{"compound": "TaSi₅CGe₅", "space_group": "P3m1, No. 156", "method": "PET-OMAD-S (machine-learned potential)", "remark": "without LO-TO splitting", "ω_max(Γ) [1/cm]": 724}
{"compound": "MoNbTi₂C₃", "space_group": "Cm, No. 8", "method": "PET-OMat-S (machine-learned potential)", "remark": "without LO-TO splitting", "ω_max(Γ) [1/cm]": 689}
{"compound": "Mg3S2Te", "space_group": "P63mc", "method": "SevenNet-0 (machine-learned potential)", "remark": "without LO-TO splitting", "ω_max(Γ) [1/cm]": 343}
{"compound": "Ta4Nb5", "space_group": "P-3m1", "method": "SevenNet-0 (machine-learned potential)", "remark": "without LO-TO splitting", "ω_max(Γ) [1/cm]": 136}
{"compound": "Rb2SnCl4I2", "space_group": "I4/mmm", "method": "MACE-MPA-0 (machine-learned potential)", "remark": "without LO-TO splitting", "ω_max(Γ) [1/cm]": 269}
{"compound": "Ga₃Co₄Fe", "space_group": "R3̄m, No. 166", "method": "MACE-MPA-0 (machine-learned potential)", "remark": "without LO-TO splitting", "ω_max(Γ) [1/cm]": 230}
{"compound": "C₅H₄P₂O₃Se₂", "space_group": "P1̄, No. 2", "method": "rVV10", "remark": "doubtful: the cell isn't fully relaxed; without LO-TO splitting", "ω_max(Γ) [1/cm]": 2342}
{"compound": "YCuS₂", "space_group": "P4̄m2, No. 115", "method": "PBEsol", "remark": "without LO-TO splitting", "ω_max(Γ) [1/cm]": 316}